BEEF-vdW gives NaCa3Ta4N8 (R-3m) (remark: doubtful: it includes the strain energy of another functional's geometry) an energy of mixing ΔE_mix (reference states: CaTaN2 and NaTaN2, both in space group R-3m) of -5.147 meV/atom.
RPA@r2SCAN predicts that NaCaTa2N4 (P2/m) has an energy of mixing ΔE_mix (reference states: CaTaN2 and NaTaN2, both in space group R-3m) of -4.577 meV/atom.
BEEF-vdW predicts that Na3CaTa4N8 (R-3m) (remark: doubtful: it includes the strain energy of another functional's geometry) has an energy of mixing ΔE_mix (reference states: CaTaN2 and NaTaN2, both in space group R-3m) of -5.337 meV/atom.